First-principles data

- Ni diffusion along the Σ9 (114)[1-10] symmetric tilt grain boundary in bcc W: r2SCAN (remark: this method missed its lab check) energy difference between substitutional Ni and the most stable state of Ni there 0.00 eV, excess energy of the Ni_W–V_W defect complex over the most favorable Ni state there 1.83 eV, relative energy of the Ni interstitial or interstitialcy, referenced to the most stable Ni state there 0.06 eV
- the gas-phase reaction SnH3(OiPr) → SnH3(OH) + propene: transition-state theory on ωB97M-V//PBE0-D3(BJ) (remark: not checked against measurements) log10 of the high-pressure-limit unimolecular rate constant k∞ in s⁻¹ at 200 °C -14.4, log10 of the high-pressure-limit unimolecular rate constant k∞ in s⁻¹ at 300 °C -9.4, log10 of the high-pressure-limit unimolecular rate constant k∞ in s⁻¹ at 400 °C -6.0